Zr3O (R-3c), Pd substituting for Zr, 1 in 24 by DFT (r2SCAN) -> substitution energy 0.98 eV
Zr6AuGa (Pm-3), zinc dopant on a gallium site, on 1 of 4 sublattice sites by DFT (PBEsol) -> substitution energy 0.95 eV
Li-aegirine (LiFeSi2O6) (C2/c), germanium dopant on an iron site, on 1 of 4 sublattice sites by DFT (PBEsol) (remark: not the ground state; doubtful: two programs disagree under PBEsol) -> substitution energy -1.16 eV
Cu2HgSiS2Te2 (C2), silver dopant on a copper site, on 1 of 8 sublattice sites by PET-MAD-S 1.6 (machine-learned potential) -> substitution energy 0.18 eV